First-principles data

r2SCAN meta-GGA gives BaSrPd2Rh4In8 (P2/m, No. 10) a ⟨dNN⟩ (Pd site, 14-fold coordination) of 2.954 angstrom.